compound	system	functional	remark	initial-state O 1s binding energy relative to the average for oxygen in the defect-free film [eV]	initial-state O 1s core-level shift (CLS) from the same atom's binding energy in the pristine structure [eV]
a-In-Ga-O (cation ratio In:Ga = 1:2)	O atom (bonded to 1 In and 2 Ga; 3.52 Å from the defect) at interstitial H (charge +1; as a hydroxyl; nearest metals Ga at 2.5 Å, In at 2.6 Å, Ga at 2.6 Å, In at 2.7 Å and In at 2.9 Å)	r2SCAN	not checked against measurements; a learned potential made the glass; without the cell's charged background, about 0.2 eV higher per unit of positive charge; with the core hole its sign may differ	-0.16	0.06